DFT results

Formula	Symmetry	Case	Functional	Remark	Result
LaCo2Zn2	I4/mmm	-	LAK	-	mean density of states in a window of roughly ±0.2 eV centred on E$_{F}$ 0.690 states/eV per atom
Ti$_{3}$S	P6$_{3}$22	-	PBEsol	doubtful: the average over energy may be far from the value at the Fermi level itself, and can even change the other way	mean density of states in a window of roughly ±0.2 eV centred on E$_{F}$ 0.686 states/eV per atom
V5MnCo4	P4/mmm	-	PBEsol	-	mean density of states in a window of roughly ±0.2 eV centred on E$_{F}$ 0.984 states/eV per atom; spin polarization near the Fermi level 60.13 %; Hill shear modulus 81.04 GPa; polycrystalline Young's modulus (Hill) 217.9 GPa; stiffness matrix element C11 321.5 GPa; stiffness matrix element C12 183.9 GPa
Sn$_{2}$NiCuAg$_{4}$	Pm	[100] axis strained uniaxially by +1%	r2SCAN	-	mean density of states in a window of roughly ±0.2 eV centred on E$_{F}$ 0.335 states/eV per atom
PtCu3	Pmm2	-	r2SCAN	-	mean density of states in a window of roughly ±0.2 eV centred on E$_{F}$ 0.327 states/eV per atom
InHgBa	P6$_{3}$/mmc	-	PBEsol+D3(BJ)	doubtful	mean density of states in a window of roughly ±0.2 eV centred on E$_{F}$ 0.722 states/eV per atom
NbMoSnC	P-3m1	-	PBEsol	-	mean density of states in a window of roughly ±0.2 eV centred on E$_{F}$ 0.555 states/eV per atom; Hill shear modulus 79.50 GPa; polycrystalline Young's modulus (Hill) 209.1 GPa; stiffness matrix element C11 282.9 GPa; stiffness matrix element C12 133.1 GPa; stiffness matrix element C13 141.3 GPa
CuCaAsF	P4/nmm	[100] axis strained uniaxially by -1%	PBEsol	-	mean density of states in a window of roughly ±0.2 eV centred on E$_{F}$ 0.355 states/eV per atom; strain energy 0.259 meV/atom; stress along the uniaxial loading direction (positive for tension) -0.771 GPa
PtV$_{4}$	Fmmm	external pressure of 12 GPa	HSE06	-	mean density of states in a window of roughly ±0.2 eV centred on E$_{F}$ 0.715 states/eV per atom; Hill shear modulus 57.47 GPa; polycrystalline Young's modulus (Hill) 161.2 GPa; Voigt-Reuss-Hill Poisson ratio ν$_{VRH}$ 0.402; aggregate compressional wave velocity V$_{P}$ 5.844 km s⁻¹; polycrystalline shear wave velocity 2.363 km s⁻¹
PbAu$_{2}$	Fm$\bar{3}$m	-	r2SCAN	-	mean density of states in a window of roughly ±0.2 eV centred on E$_{F}$ 0.402 states/eV per atom; Fermi velocity averaged over the Fermi surface 9.685 10⁵ m/s
Ga$_{4}$Ti$_{3}$	Immm	uniaxially strained by +2% along [100], zero transverse strain	PBEsol	-	mean density of states in a window of roughly ±0.2 eV centred on E$_{F}$ 0.530 states/eV per atom; strain energy 2.654 meV/atom; stress along the uniaxial loading direction (positive for tension) 3.277 GPa
Ag$_{4}$PtSr	P$\bar{6}$m2	-	PBEsol	-	mean density of states in a window of roughly ±0.2 eV centred on E$_{F}$ 0.298 states/eV per atom
BiIn$_{2}$Au$_{2}$	P3m1	-	HLE17	-	mean density of states in a window of roughly ±0.2 eV centred on E$_{F}$ 0.411 states/eV per atom
Pb$_{2}$Hf$_{3}$	P4/mbm	-	HSE06	-	mean density of states in a window of roughly ±0.2 eV centred on E$_{F}$ 0.538 states/eV per atom
InZn$_{7}$Ba$_{2}$	P$\bar{4}$m2	-	PBEsol	-	mean density of states in a window of roughly ±0.2 eV centred on E$_{F}$ 0.675 states/eV per atom
Zn$_{5}$Zr$_{4}$Hf	P4/mmm	[100] axis strained uniaxially by +0.8%	r2SCAN	-	mean density of states in a window of roughly ±0.2 eV centred on E$_{F}$ 0.252 states/eV per atom; strain energy 0.237 meV/atom; stress along the uniaxial loading direction (positive for tension) 0.562 GPa
AlZr$_{4}$SiC$_{2}$	P$\bar{6}$m2	-	r2SCAN	-	mean density of states in a window of roughly ±0.2 eV centred on E$_{F}$ 0.378 states/eV per atom
CdI2-type titanium ditelluride	-	-	LDA	-	mean density of states in a window of roughly ±0.2 eV centred on E$_{F}$ 0.481 states/eV per atom; Fermi velocity averaged over the Fermi surface 4.605 10⁵ m/s
Zn$_{5}$NiTi	P4/mmm	+2.4% equibiaxial strain in (001), other strain components zero	r2SCAN	-	mean density of states in a window of roughly ±0.2 eV centred on E$_{F}$ 0.430 states/eV per atom; mean in-plane normal stress in the tension-positive convention 4.899 GPa
V$_{3}$Hf	P4/nmm	-	HISS+SOC	doubtful: it relaxed to a cell whose proportions differ from the given one's by over 8%	mean density of states in a window of roughly ±0.2 eV centred on E$_{F}$ 0.999 states/eV per atom
alpha-arsenic	-	-	BLYP	doubtful: the k-mesh, or the interpolation on it, may be too coarse	mean density of states in a window of roughly ±0.2 eV centred on E$_{F}$ 0.092 states/eV per atom
VTi$_{2}$SSe$_{5}$	P3m1	shear strain of +4.5% between the [11$\bar{2}$0] and [1$\bar{1}$00] directions	rev-vdW-DF2	-	mean density of states in a window of roughly ±0.2 eV centred on E$_{F}$ 0.409 states/eV per atom; spin polarization near the Fermi level 28.24 %; maximum spin magnetic moment on a single atom 1.089 μ_B; strain energy 5.294 meV/atom; shearing stress 1.900 GPa
MoTa	C2/m	-	LDA	-	mean density of states in a window of roughly ±0.2 eV centred on E$_{F}$ 0.627 states/eV per atom
Sr$_{2}$CuO$_{2}$Cl$_{2}$ (strontium copper oxychloride)	I4/mmm	[110] axis strained uniaxially by +3%	revTPSS	-	mean density of states in a window of roughly ±0.2 eV centred on E$_{F}$ 0.131 states/eV per atom